Simulation summary

Ta4N5 in I4/m, No. 87, B_i diffusion, fastest direction: [001], at 1 bar B2H6 and 1 bar H2, dilute limit, compound formation neglected by r2SCAN + harmonic transition-state theory (remark: not checked against measurements; one hop wasn't confirmed by a DFT saddle, so a barrier may be higher; a lower path may have been missed) => base-10 logarithm of the permeability in atoms per meter per second at 100 °C -40.7, base-10 logarithm of the permeability in atoms per meter per second at 400 °C -10.2, base-10 logarithm of the permeability in atoms per meter per second at 800 °C 4.0
gaseous SbCl2(NHtBu), name: (tert-butylamido)dichloroantimony by CCSD(T)//ωB97X-D3(BJ) (remark: not checked against measurements; the ion is at best metastable) => adiabatic ionization energy (AIE) 8.46 eV
InGaZnO4 (amorphous, low density, 5.24 g/cm³), Ga atom (bonded to 5 O; to 4 O without the defect; 2.76 Å from the defect) at an O vacancy holding one H (charge -1; as H on metal; the missing O was bonded to 2 In and 1 Zn; nearest metals In at 1.5 Å, In at 1.8 Å, Zn at 2.1 Å, Ga at 3.3 Å and Zn at 3.5 Å) by HSE06 on r2SCAN geometries (remark: such values missed their lab check; a learned potential made the glass; it may ionize in a larger cell; metals trap two of the electrons, and in HSE06 such forms are almost never as stable as charge +1) => ⁷¹Ga C_Q -22.9 MHz
Ir in Fm-3m, cleavage through a sheet of Ge on Ir sites in the (111) plane, 3.91 Ge per nm² or 1 per 4 primitive cells of the plane, neutral cell, cut between atomic planes 2.22 Å apart, with Ge on the relaxed surface after cleaving by r2SCAN => QTAIM atomic charge q(Ge) 0.63 e, minimum Ge-Ir distance 2.557 Å, height h_Ge above the highest host surface atom 0.23 Å
the reaction NH3* + Br* → NH2* + HBr* on W(110) by RPBE//rev-vdW-DF2 (remark: a lower path, on which other bonds change too, may exist) => E_a relative to separately adsorbed reactants 1.99 eV
clean silicon (001) 2×1 surface under an equibiaxial in-plane strain of −3.0%, reaction Te (adatom) + Si (top layer) → Te (top layer) + Si (adatom) (incorporation of an adatom), surface cell area 2.22 nm² by r2SCAN+rVV10 (remark: not checked against measurements) => ΔE_inc (negative if favourable) 0.26 eV
Pb2ZrTiO6 in R3m, No. 160, Zr-site Ag (Ag_Zr) by r2SCAN (remark: this charge state isn't settled) => nearest-neighbour Ag–O distance, charge state -1 2.00 Å, silver displacement from the lattice site in the -1 charge state 0.16 Å
amorphous Ga-Zn oxide (Ga:Zn = 1:1), O atom (neighbours Ga at 1.85 Å (which has 4 O), Ga at 1.91 Å (4 O), Zn at 2.11 Å (4 O); 1.55 Å from the defect) at an O vacancy (charge +2; the missing O was bonded to 2 Ga and 2 Zn; nearest metals Ga at 1.8 Å, Ga at 2.0 Å, Zn at 2.1 Å, Zn at 2.6 Å and Zn at 3.4 Å), 1 eV broadening, energy scale calibrated to ZnO's measured peak by r2SCAN with half a core hole (remark: not checked against measurements; a learned potential made the glass) => absolute height of the 1st of 3 peaks in the oxygen K-edge absorption spectrum 1.27 Mb, σ_abs at O K-edge peak 2 of 3 0.65 Mb, O K-edge XANES peak cross-section (peak 3 of 3) 0.43 Mb